## ferroelectric o-phase (Pca21) Hf0.5Zr0.5O2 (001) layer between two grounded Nb (110) contacts, 8 cation planes thick, ordered alloy, bcc Nb strained to fit the film, abrupt single-domain model, polarization counted from cubic fluorite, polarized from bottom to top, with one O moved from the film's outermost layer into the electrode at the bottom interface, one per 79 Å², neutral cell
r2SCAN+rVV10 results
remark: not checked against measurements
number of electrons that the defect gives the bottom electrode's own atoms (Bader): -0.55
number of electrons that the defect gives the top electrode's own atoms (Bader): -0.05
Bader charge of the moved O: -1.39 e
depth of the moved O past the electrode's first metal plane: 1.02 Å